According to r2SCAN+rVV10, a substrate-free Hf0.5Zr0.5O2 film 8 cation layers thick, cut parallel to the (011) plane of the non-polar Pbcn crystal (indices in the a, b, c = 4.9, 5.7, 5.2 Å setting, Hf/Zr alternating plane by plane, adsorbate-free) (remark: not checked against measurements) has a spacing between cation layers 7 and 8 (counted from the face with the higher vacuum level) of 1.553 Å.

According to ωB97M-V//r2SCAN+rVV10, the reaction Al(CH3)2* + F* + CH4(g) → Al(CH3)3* + HF(g) at a top Al atom (originally bonded to 2 O and 2 F) on amorphous Al2O3 with 7.2 F per nm² (1.11 nm² cell) (remark: not checked against measurements; a state may be metastable; one patch of a glass that a learned potential made; the surface is metastable, as it has a lower form) has a reaction energy of the ligand's uptake of 3.22 eV.

According to r2SCAN+rVV10, the reaction SiH4(g) → SiH3* + H* (dissociative adsorption) at the two atoms of one dimer (bare Si and bare Si) on clean Si(001)-2×1, strained by −3.0% in its plane (2.22 nm² cell) has a Si-Si distance at the transition state (a bond that the reaction forms) of 2.75 Å, a H-Si distance at the transition state (a bond that the reaction forms) of 1.59 Å, a Si-H distance at the transition state (a bond that the reaction breaks) of 1.75 Å and a lower bound on the transition state's imaginary frequency of 184 cm-1.

According to r2SCAN+rVV10, an W(110) substrate with a pseudomorphic Cu coating (2-layer film) has a work function of 4.28 eV, a shortest distance from the first layer to substrate W of 2.58 Å, a Bader charge per atom of the first layer of -0.13 e, a magnitude of the top layer's Hirshfeld spin moment per atom of 0.00 μB and a top layer's d-band centre relative to the Fermi level of -2.26 eV.

According to LAK + Boltzmann transport with a constant mean free path, B2Ir3La (P6/mmm) (relaxed using the r2SCAN functional) (remark: the same calculation in r2SCAN missed its lab check; so anisotropic that a polycrystal's value can lie far from the mean) has an apparent carrier density from the size of the mean Hall coefficient at 295 K of 2.40 ×10²² cm⁻³ and a Hall mobility at 295 K per nm of mean free path of 1.34 cm²/(V s).

At the r2SCAN+rVV10 level, AlN (wurtzite), Mg content 8.33% and Ti content 8.33% of cation sites (zero stress, single Al40Mg4Ti4N48 SQS, monodomain state) (remark: this method missed its lab check) shows a piezoelectric constant d33 of 8.1 pm/V, a piezoelectric constant d31 of -3.0 pm/V, a piezoelectric constant d15 of -2.4 pm/V and a piezoelectric constant d33,f of a clamped film (along c) of 5.88 pm/V.

At the HSE06 on r2SCAN+rVV10 geometries level, Al0.75Sc0.25N, layered hexagonal, buckling suppressed by constraint, La dopant on 8.33% of cation sites (pinned to the wurtzite polymorph's (0001) surface mesh, biaxial in-plane strain of -2%, cation disorder from a single Al32Sc12La4N48 SQS) (remark: not checked against measurements) shows an energy relative to the wurtzite film of 467.2 meV per formula unit.

According to optB88-vdW//rev-vdW-DF2, AlHCl2* on Rh(111) (remark: the same calculation in rev-vdW-DF2 missed its lab check) has an adsorption energy (negative if bound) of -2.80 eV and a formation energy (against Al(s), HCl(g) and H2(g)) of -4.71 eV.

At the r2SCAN+rVV10 level, Ca-substituted Pbca Hf0.5Zr0.5O2 (antipolar orthorhombic), Ca/(all cations) = 3.12%, compensating O vacancy site fraction = 1.56% (polar-phase (111) in-plane lattice, ε∥ = +3%, this phase in its lowest-energy epitaxial orientation, single quasirandom Zr16Hf15CaO63 supercell) shows an effective coordination number of O of 3.4 and a mean bond length of O of 2.156 Å.

According to r2SCAN-D4//ωB97X-D3(BJ), the homogeneous gas reaction in which MoI4 and AlH(CH3)2 swap ligands to yield MoHI3 and Al(CH3)2I (remark: not checked against measurements) has a reaction enthalpy at 298 K of -28.9 kJ/mol.

At the optB88-vdW//rev-vdW-DF2 level, CHCC(ads) → CH(ads) + C2(ads) on mixed-terminated (Co/Si) CoSi2(110) (remark: the same calculation in rev-vdW-DF2 missed its lab check) shows an activation barrier from the adsorbed reactant of 1.60 eV.

At the LDA on r2SCAN+rVV10 geometries level, a shorted capacitor of polar (Pca21) Hf0.5Zr0.5O2 (001) between W(110) electrodes (8 cation planes thick, ordered alloy, bcc W strained to fit the film, abrupt single-domain model, polarization counted from cubic fluorite, with Nb in place of all the outermost cations and 1/2 O added for each outermost cation at its top interface, polarized away from the top interface) (remark: the same calculation in HSE06 missed its lab check) shows an electron barrier (interface that the polarization points away from) of 1.45 eV, an electron barrier (interface that the polarization points toward) of 1.57 eV, a hole barrier (interface that the polarization points away from) of 2.56 eV and a hole barrier (interface that the polarization points toward) of 2.44 eV.

According to HSE06 on r2SCAN geometries, an O atom (bonded to 4 In at 2.10 to 2.23 Å) (the lower in coupling of 2 such) in amorphous In2O3 (quenched, defect-free, sample ID 2) (remark: such values missed their lab check; a learned potential made the glass) has a quadrupole coupling C_Q of ¹⁷O of -3.08 MHz.

According to PBE0-D3(BJ)/SMD//B3LYP-D4, H3PO4 attack on an InCl2(H2O)-SbH2 cluster representing InSb with In–Sb bond rupture in aqueous medium (with 3 extra explicit water molecules and 1 M etchant, route where the new group first attaches to the metal) (remark: this method missed its lab check; includes the metal's uptake of water; the metal may hold too few waters) has a Gibbs energy of the reactant complex relative to the separated reactants (25 °C) of 10.3 kJ/mol, a Gibbs energy of the first transition state relative to the separated reactants (In-O forms, 25 °C) of 15.5 kJ/mol, a Gibbs energy of the first intermediate relative to the separated reactants (with the bond whole and a new group other than water on the metal, 25 °C) of -17.1 kJ/mol, a Gibbs energy of the second transition state relative to the separated reactants (2 H transfers, 25 °C) of 82.8 kJ/mol, a Gibbs energy of the second intermediate relative to the separated reactants (with the bond whole and a new group other than water on the metal, 25 °C) of 46.4 kJ/mol and a Gibbs energy of the third transition state relative to the separated reactants (In-Sb breaks, 25 °C) of 57.3 kJ/mol.

According to r²SCAN, a Zn atom (bonded to 4 O at 1.89 to 2.08 Å) in amorphous In-Ga-Zn oxide (In:Ga:Zn = 4:1:1) (defect-free, quenched sample 3) (remark: such values missed their lab check; a learned potential made the glass) has a quadrupole coupling C_Q of ⁶⁷Zn of 34.0 MHz and a field-gradient asymmetry η of 0.48.

According to ωB97M-V/SMD//B3LYP-D4, the oxidative reaction of the HO2⁻ ion with the Ge–Ge linkage of GeF3–GeH3 (a molecular model of germanium) in aqueous medium (reactants plus 3 explicit H2O, etchant conc. 1 M, multistep oxidative route) (remark: this method missed its lab check; probably too high, as this functional overestimates saddles with a long O-O bond; ωB97M-V's barriers for Ge and SiGe are far above those from measured etch rates) has a gas-phase electronic part of the Gibbs energy barrier at 25 °C of 107.4 kJ/mol, a continuum solvation part of the Gibbs energy barrier at 25 °C of -11.3 kJ/mol, a zero-point part of the Gibbs energy barrier at 25 °C of -6.4 kJ/mol, a thermal enthalpy part of the Gibbs energy barrier at 25 °C of -0.1 kJ/mol and an entropic (-TΔS) part of the Gibbs energy barrier at 25 °C of 1.8 kJ/mol.

According to transition-state theory on CCSD(T)//PBE0-D3(BJ), the gas-phase reaction Ir(MeCp)(chd) + HF → IrF(chd) + MeCpH (chd: 1,3-cyclohexadiene) (remark: not checked against measurements; the saddle lies below the separated products; the barrier from the reactants' complex may be much higher) has a log10 of the rate per molecule in s⁻¹ under 100 Pa of the co-reactant (200 °C) of -13.6, a log10 of the rate per molecule in s⁻¹ under 100 Pa of the co-reactant (300 °C) of -10.7 and a log10 of the rate per molecule in s⁻¹ under 100 Pa of the co-reactant (400 °C) of -8.7.

According to ωB97X-D3(BJ), gaseous NHMe (name: methylaminyl radical) has a zero-point energy of 1.341 eV, a lowest harmonic wavenumber of 264 cm-1 and a highest harmonic wavenumber of 3432 cm-1.

At the r2SCAN on r2SCAN+rVV10 geometries level, one Ar atom in normal-density amorphous SiO2 generated by bond switching (diffusion bottleneck of a single cell, in an Si7O7 ring, centered 2.33 Å from the closest atom of the guest-free glass, closest contact d(Ar–O) = 2.58 Å) (remark: the same calculation in r2SCAN+rVV10 missed its lab check on average over such films; the glass is a bond-switching model) shows a barrier to permeation (highest point of the easiest path through the glass, relative to the free gas) of 1.08 eV and a barrier to diffusion (highest point of the easiest path through the glass, relative to the lowest site) of 1.12 eV.

According to r²SCAN, an O atom (bonded to 4 In; 2.96 Å from the defect) at an O vacancy (charge 0; the missing O was bonded to 3 In; nearest metals In at 1.7 Å, In at 2.0 Å, In at 2.1 Å, In at 3.7 Å and In at 3.7 Å) in amorphous In-Ga-O with In:Ga = 3:1 (remark: such values missed their lab check; a learned potential made the glass; the structure isn't a minimum in HSE06; it may ionize in a larger cell) has a quadrupole coupling C_Q of ¹⁷O of 3.21 MHz and a field-gradient asymmetry η of 0.17.

At the r²SCAN level, substitutional W on the Al site at the Σ3 (112)[1-10] symmetric tilt grain boundary of CsCl-type IrAl (substitutional at an Al site 1.3 Å from the GB plane, one solute per 0.88 nm²) (remark: not checked against measurements) shows a segregation energy from a substitutional site in bulk IrAl (negative if bound) of -0.95 eV.

According to r2SCAN on HSE06 geometries, the point defect Pt_i in β-N4Si3 (charge +1, spin 1/2, about Ci symmetry, nucleus: Si with 4 N at 1.71 to 1.77 Å, 2.84 Å from the atom with the most spin, mean of 2 alike) has a net spin on the atom (in its Voronoi cell) of -0.001 electrons.

At the HSE06 on r2SCAN geometries level, an O atom (bonded to 1 In, 1 Ga and 1 Zn at 1.79 to 2.05 Å) in amorphous phase of In-Ga-Zn-O with 3:2:1 cation stoichiometry (quenched, defect-free, sample ID 2) (remark: such values missed their lab check; a learned potential made the glass) shows a quadrupole coupling C_Q of ¹⁷O of 5.53 MHz.

According to r2SCAN+rVV10, the reaction O-H* + Ru(dmbd)(CO)3 → O-Ru(CO)3(dmbd·H)* (Ru(dmbd)(CO)3 = tricarbonyl(2,3-dimethylbutadiene)ruthenium) on hydroxylated monoclinic ZrO2(-111), with 4.5 bridging OH per nm² (1.33 nm² cell) has a Bader charge of the reacting O atom at the transition state of -1.22 e, a Bader charge of the reacting H atom at the transition state of 0.38 e, a Bader charge of the reacting Ru atom at the transition state of 1.10 e and a Bader charge of the reacting C atom at the transition state of -0.35 e.

At the a mean-field microkinetic model on rev-vdW-DF2 (worse than guessing on published processes) level, thermal ALD of Ir on Ir(111) using IrH(CO)4 and O2 (doses: 10 Pa for 2 s then 100 Pa for 10 s, with 5 s purges) (remark: this model missed its lab check; the model has no sink for the precursor's carbon, so any that stays limits growth; unlimited, CVD-like growth from an endless supply of gas; the outcome rests on a by-product's vapour pressure, which is very unsure) shows a net Ir growth per cycle (400 °C) of 120000 atoms/nm².

According to LAK, Ca2Na2O10Ta3 (I4/mmm) (relaxed using the r2SCAN functional) has a mean Fermi velocity of 6.48 ×10⁵ m/s.

According to LAK with a full core hole on r2SCAN geometries, an O atom (neighbours Ga at 1.91 Å (which has 4 O), Zn at 2.07 Å (4 O), Zn at 2.09 Å (4 O), Zn at 2.12 Å (4 O)) in low-density amorphous InGaZnO4 (4.75 g/cm³) (non-defective cell, melt-quench realization 1, spectrum broadened by 1 eV, photon energies calibrated using the experimental ZnO peak) (remark: such values missed their lab check; a learned potential made the glass) has an onset of the O K-edge absorption (where the cross-section reaches 0.25 Mb) of 531.88 eV, a centroid of the O K-edge absorption (over 528 to 548 eV) of 538.17 eV, a peak energy of the O K-edge absorption (1st of 2 peaks) of 533.9 eV and a peak energy of the O K-edge absorption (2nd of 2 peaks) of 538.9 eV.

At the RPBE//rev-vdW-DF2 level, NbH2Cp adsorbed on Si-terminated NbSi2(10-12) (remark: the same calculation in rev-vdW-DF2 missed its lab check; the surface itself rearranges) shows a formation energy (against Nb(s), CH4(g) and H2(g)) of 4.25 eV.

According to scalar-relativistic r2SCAN, an isolated pair of neutral Ne and Ru atoms (lowest electronic state found) has a highest occupied orbital energy (1.8 Å apart) of -3.85 eV, a highest occupied orbital energy (2 Å apart) of -4.14 eV, a highest occupied orbital energy (2.2 Å apart) of -4.17 eV, a highest occupied orbital energy (2.4 Å apart) of -4.19 eV, a highest occupied orbital energy (2.6 Å apart) of -4.21 eV and a highest occupied orbital energy (2.8 Å apart) of -4.23 eV.

At the r²SCAN level, an O atom (bonded to 1 Ga and 2 Zn; 3.76 Å from the defect) at interstitial H (charge +1; as a hydroxyl; nearest metals Zn at 2.4 Å, In at 2.4 Å, Zn at 2.6 Å, Ga at 2.7 Å and Zn at 2.9 Å) in amorphous In-Ga-Zn oxide (In:Ga:Zn = 2:2:1) (remark: such values missed their lab check; a learned potential made the glass) shows a quadrupole coupling C_Q of ¹⁷O of 3.14 MHz and a field-gradient asymmetry η of 0.66.

At the LAK on r2SCAN geometries level, a Ga atom (bonded to 5 O; 3.37 Å from the defect) at an O vacancy holding one H (charge -1; as H on metal; the missing O was bonded to 2 In and 1 Ga; nearest metals Ga at 1.8 Å, In at 2.2 Å, In at 2.2 Å, Ga at 3.4 Å and In at 3.5 Å) in amorphous In-Ga-Zn oxide (In:Ga:Zn = 2:3:1) (remark: such values missed their lab check; a learned potential made the glass; it may ionize in a larger cell; metals trap two of the electrons, and in HSE06 such forms are almost never as stable as charge +1; includes a lasting rearrangement of the glass) shows a quadrupole coupling C_Q of ⁷¹Ga of 9.2 MHz.

According to HSE, the point defect Va_Ge in rutile GeO2 (Q = -1, S = 1/2, point group ~Cs) (remark: the state is in doubt) has a net spin on all the Ge atoms of 0.00 electrons and a net spin on all the O atoms of 1.00 electrons.